harmonic transition-state theory on optB88-vdW//rev-vdW-DF2 predicts that CH3CH_ad → CH3C_ad + H_ad on PtSi (011) (Si-terminated, axes b < a < c) (remark: the same calculation in rev-vdW-DF2 missed its lab check on barriers) has a 200 °C forward rate constant, log10(k/s⁻¹) of -2.5, a 300 °C forward rate constant, log10(k/s⁻¹) of 0.3 and a 400 °C forward rate constant, log10(k/s⁻¹) of 2.2.

harmonic transition-state theory on optB88-vdW//rev-vdW-DF2 gives the reaction Al(MeCp)* → Al* + (MeCp)* on Al/Sc-terminated Al3Sc(111) (remark: the same calculation in rev-vdW-DF2 missed its lab check on barriers; DFT didn't follow the whole path) a 200 °C forward rate constant, log10(k/s⁻¹) of 8.6, a 300 °C forward rate constant, log10(k/s⁻¹) of 9.1, a 400 °C forward rate constant, log10(k/s⁻¹) of 9.5, a log₁₀(k_−1/s⁻¹), reverse step, per site with θ = 1 for each reacting adsorbate, T = 300 °C of 5.8 and a log10 of the reactive sticking coefficient at 300 °C of 0.0.

harmonic transition-state theory on RPBE//rev-vdW-DF2 predicts that dissociation of adsorbed AlCl3F into AlCl3* and F* on Al-terminated Al3Ti(110) has a 200 °C forward rate constant, log10(k/s⁻¹) of 11.2, a 300 °C forward rate constant, log10(k/s⁻¹) of 11.5, a 400 °C forward rate constant, log10(k/s⁻¹) of 11.7 and a log₁₀(k_−1/s⁻¹), reverse step, per site with θ = 1 for each reacting adsorbate, T = 300 °C of 9.6.

harmonic transition-state theory on rev-vdW-DF2 gives the reaction Ta(C2H4)(CH3)3Cl* → Ta(CH3)3Cl* + C2H4* on Al-terminated Al3Ta(110) (remark: this method missed its lab check on barriers; a lower path, on which other bonds change too, may exist) a 200 °C forward rate constant, log10(k/s⁻¹) of -1.0, a 300 °C forward rate constant, log10(k/s⁻¹) of 1.8, a 400 °C forward rate constant, log10(k/s⁻¹) of 3.8 and a log₁₀(k_−1/s⁻¹), reverse step, per site with θ = 1 for each reacting adsorbate, T = 300 °C of -4.5.

harmonic transition-state theory on optB88-vdW//rev-vdW-DF2 predicts that the decomposition Al(CH3)F2* → Al(CH3)F* + F* over Al-terminated γ-TiAl(110) (remark: the same calculation in rev-vdW-DF2 missed its lab check on barriers) has a 200 °C forward rate constant, log10(k/s⁻¹) of 6.6, a 300 °C forward rate constant, log10(k/s⁻¹) of 7.8, a 400 °C forward rate constant, log10(k/s⁻¹) of 8.6, a log₁₀(k_−1/s⁻¹), reverse step, per site with θ = 1 for each reacting adsorbate, T = 300 °C of 11.2 and a log10 of the reactive sticking coefficient at 300 °C of 0.0.

harmonic transition-state theory on rev-vdW-DF2 predicts that the surface reaction SiCl(ads) → Cl(ads) + Si(ads) on Mo(321) (remark: this method missed its lab check on barriers; the saddle is mainly another motion than the bond's breaking) has a 200 °C forward rate constant, log10(k/s⁻¹) of 12.0, a 300 °C forward rate constant, log10(k/s⁻¹) of 12.0, a 400 °C forward rate constant, log10(k/s⁻¹) of 12.0 and a log₁₀(k_−1/s⁻¹), reverse step, per site with θ = 1 for each reacting adsorbate, T = 300 °C of 0.3.

harmonic transition-state theory on optB88-vdW//rev-vdW-DF2 gives the reaction CNH2* → NH2* + C* on Si-terminated C49-TiSi2(021) (axes a < c < b) (remark: the same calculation in rev-vdW-DF2 missed its lab check on barriers) a 200 °C forward rate constant, log10(k/s⁻¹) of 9.2, a 300 °C forward rate constant, log10(k/s⁻¹) of 9.9, a 400 °C forward rate constant, log10(k/s⁻¹) of 10.5 and a log₁₀(k_−1/s⁻¹), reverse step, per site with θ = 1 for each reacting adsorbate, T = 300 °C of -4.8.

harmonic transition-state theory on r2SCAN+rVV10//rev-vdW-DF2 gives the reaction CCHCH(O)CH2CC* → CCCH2CH(O)CC* + H* on W(110) (remark: the same calculation in rev-vdW-DF2 missed its lab check on barriers) a 200 °C forward rate constant, log10(k/s⁻¹) of 5.3, a 300 °C forward rate constant, log10(k/s⁻¹) of 6.8, a 400 °C forward rate constant, log10(k/s⁻¹) of 7.8 and a log₁₀(k_−1/s⁻¹), reverse step, per site with θ = 1 for each reacting adsorbate, T = 300 °C of 2.6.

harmonic transition-state theory on RPBE//rev-vdW-DF2 gives CH3NHCH2C(ads) → CH3NHCHC(ads) + H(ads) on the Ni(111) surface a 200 °C forward rate constant, log10(k/s⁻¹) of 5.3, a 300 °C forward rate constant, log10(k/s⁻¹) of 6.7, a 400 °C forward rate constant, log10(k/s⁻¹) of 7.6 and a log₁₀(k_−1/s⁻¹), reverse step, per site with θ = 1 for each reacting adsorbate, T = 300 °C of 5.9.

harmonic transition-state theory on RPBE//rev-vdW-DF2 gives the reaction SiCH3* → CH3* + Si* on Si-terminated TiSi(210) (axes b < c < a) a 200 °C forward rate constant, log10(k/s⁻¹) of 4.2, a 300 °C forward rate constant, log10(k/s⁻¹) of 5.8, a 400 °C forward rate constant, log10(k/s⁻¹) of 7.0 and a log₁₀(k_−1/s⁻¹), reverse step, per site with θ = 1 for each reacting adsorbate, T = 300 °C of 9.0.

harmonic transition-state theory on rev-vdW-DF2 predicts that the ring-opening step cyclo[C(CC)CCC(CH3)(O)CHCH]* -> CH3C(O)CHCHC(CC)CC* on the Ru(10-11) surface (remark: this method missed its lab check on barriers) has a 200 °C forward rate constant, log10(k/s⁻¹) of 4.8, a 300 °C forward rate constant, log10(k/s⁻¹) of 6.3, a 400 °C forward rate constant, log10(k/s⁻¹) of 7.4 and a log10 of the reverse rate constant in s⁻¹ at 300 °C of 2.3.

harmonic transition-state theory on optB88-vdW//rev-vdW-DF2 gives NH3(a) + F(a) → NH2(a) + HF(a) on CoSi2(111) (Si-terminated) (remark: the same calculation in rev-vdW-DF2 missed its lab check on barriers; a lower minimum lies just before the saddle) a base-10 logarithm of the per-site forward rate constant in s⁻¹ at 200 °C and unit coverages of 0.4, a base-10 logarithm of the per-site forward rate constant in s⁻¹ at 300 °C and unit coverages of 2.5 and a base-10 logarithm of the per-site forward rate constant in s⁻¹ at 400 °C and unit coverages of 4.1.

harmonic transition-state theory on r2SCAN+rVV10//rev-vdW-DF2 gives dissociation of adsorbed CH2OH into CHOH* and H* on Si-terminated TaSi2(10-12) (remark: the same calculation in rev-vdW-DF2 missed its lab check on barriers) a 200 °C forward rate constant, log10(k/s⁻¹) of 1.3, a 300 °C forward rate constant, log10(k/s⁻¹) of 3.4 and a 400 °C forward rate constant, log10(k/s⁻¹) of 4.9.

harmonic transition-state theory on RPBE//rev-vdW-DF2 gives Mo(NH3)Cl4* rearrangement to Mo(HCl)(NH2)Cl3* over Mo/N-terminated β-Mo2N(001) a 200 °C forward rate constant, log10(k/s⁻¹) of -1.3, a 300 °C forward rate constant, log10(k/s⁻¹) of 1.1, a 400 °C forward rate constant, log10(k/s⁻¹) of 2.7 and a log10 of the reverse rate constant in s⁻¹ at 300 °C of 10.1.

harmonic transition-state theory on rev-vdW-DF2 predicts that the CCCC(a) → 2 C2(a) step on a tetragonal WSi2(112) slab with Si termination (remark: this method missed its lab check on barriers; the saddle has no imaginary mode on a rigid slab; the surface itself rearranges) has a 200 °C forward rate constant, log10(k/s⁻¹) of -5.3, a 300 °C forward rate constant, log10(k/s⁻¹) of -2.0, a 400 °C forward rate constant, log10(k/s⁻¹) of 0.4 and a log₁₀(k_−1/s⁻¹), reverse step, per site with θ = 1 for each reacting adsorbate, T = 300 °C of 5.1.

harmonic transition-state theory on optB88-vdW//rev-vdW-DF2 gives RhF* dissociation to Rh* and F* on Rh(111) at a preadsorbed Si coverage of 15.9 nm⁻² (1.01 nm² cell) (remark: the same calculation in rev-vdW-DF2 missed its lab check on clean surfaces' barriers) a 200 °C forward rate constant, log10(k/s⁻¹) of 10.4, a 300 °C forward rate constant, log10(k/s⁻¹) of 10.7, a 400 °C forward rate constant, log10(k/s⁻¹) of 10.9 and a log₁₀(k_−1/s⁻¹), reverse step, per site with θ = 1 for each reacting adsorbate, T = 300 °C of 5.5.

harmonic transition-state theory on optB88-vdW//rev-vdW-DF2 predicts that the reaction Al(acac)I2* → Al(acac)I* + I* on Al-terminated θ-CuAl2(001) (acac: acetylacetonate) (remark: the same calculation in rev-vdW-DF2 missed its lab check on barriers; an adsorbate has partly split) has a 200 °C forward rate constant, log10(k/s⁻¹) of 11.2, a 300 °C forward rate constant, log10(k/s⁻¹) of 11.4 and a 400 °C forward rate constant, log10(k/s⁻¹) of 11.5.

harmonic transition-state theory on RPBE//rev-vdW-DF2 predicts that the carbon-depositing step CH3C* → CH3* + C* on silicon-terminated Mo3Si(110) has a 200 °C forward rate constant, log10(k/s⁻¹) of -7.4, a 300 °C forward rate constant, log10(k/s⁻¹) of -3.8, a 400 °C forward rate constant, log10(k/s⁻¹) of -1.4 and a log₁₀(k_−1/s⁻¹), reverse step, per site with θ = 1 for each reacting adsorbate, T = 300 °C of 1.8.

harmonic transition-state theory on r2SCAN+rVV10//rev-vdW-DF2 predicts that SiHI(ads) → SiI(ads) + H(ads) on Si-terminated tetragonal MoSi2(112) (remark: the same calculation in rev-vdW-DF2 missed its lab check on barriers; the surface itself rearranges) has a 200 °C forward rate constant, log10(k/s⁻¹) of 6.5, a 300 °C forward rate constant, log10(k/s⁻¹) of 7.6, a 400 °C forward rate constant, log10(k/s⁻¹) of 8.4 and a log₁₀(k_−1/s⁻¹), reverse step, per site with θ = 1 for each reacting adsorbate, T = 300 °C of 5.6.

harmonic transition-state theory on rev-vdW-DF2 predicts that decomposition of adsorbed Si3H8 to adsorbed SiH3SiH2 and adsorbed SiH3 on Co/Si-terminated CoSi(100) (remark: this method missed its lab check on barriers; an adsorbate has partly split; it probably has a faster way to split) has a 200 °C forward rate constant, log10(k/s⁻¹) of 8.6, a 300 °C forward rate constant, log10(k/s⁻¹) of 9.3 and a 400 °C forward rate constant, log10(k/s⁻¹) of 9.8.

harmonic transition-state theory on rev-vdW-DF2 predicts that the elementary step CH3CNHCH3* → CH3CNHCH2* + H* at the Ni/Si-terminated (111) surface of NiSi (remark: this method missed its lab check on barriers) has a 200 °C forward rate constant, log10(k/s⁻¹) of -2.6, a 300 °C forward rate constant, log10(k/s⁻¹) of 0.1, a 400 °C forward rate constant, log10(k/s⁻¹) of 2.0 and a log₁₀(k_−1/s⁻¹), reverse step, per site with θ = 1 for each reacting adsorbate, T = 300 °C of -0.9.

harmonic transition-state theory on r2SCAN+rVV10//rev-vdW-DF2 gives the dissociation of CCN* into CN* and C* on Ni-terminated δ-Ni2Si(100) (lattice parameters b < a < c) (remark: the same calculation in rev-vdW-DF2 missed its lab check on barriers) a 200 °C forward rate constant, log10(k/s⁻¹) of 2.4, a 300 °C forward rate constant, log10(k/s⁻¹) of 4.3, a 400 °C forward rate constant, log10(k/s⁻¹) of 5.6 and a log₁₀(k_−1/s⁻¹), reverse step, per site with θ = 1 for each reacting adsorbate, T = 300 °C of 0.5.

harmonic transition-state theory on rev-vdW-DF2 predicts that the elementary step CHCHCHCCH* → CHCHCH* + CHC* on Si-terminated IrSi(011) (b < a < c setting) (remark: this method missed its lab check on barriers) has a 200 °C forward rate constant, log10(k/s⁻¹) of 0.2, a 300 °C forward rate constant, log10(k/s⁻¹) of 2.6, a 400 °C forward rate constant, log10(k/s⁻¹) of 4.2 and a log₁₀(k_−1/s⁻¹), reverse step, per site with θ = 1 for each reacting adsorbate, T = 300 °C of 5.4.

harmonic transition-state theory on r2SCAN+rVV10//rev-vdW-DF2 gives decomposition of adsorbed Al(CH3)Cl2 to adsorbed AlCl2 and adsorbed CH3 on Al/Ni-terminated NiAl(110) (remark: the same calculation in rev-vdW-DF2 missed its lab check on barriers) a 200 °C forward rate constant, log10(k/s⁻¹) of 4.9, a 300 °C forward rate constant, log10(k/s⁻¹) of 6.2, a 400 °C forward rate constant, log10(k/s⁻¹) of 7.2, a log₁₀(k_−1/s⁻¹), reverse step, per site with θ = 1 for each reacting adsorbate, T = 300 °C of 8.6 and a log10 of the reactive sticking coefficient at 300 °C of 0.0.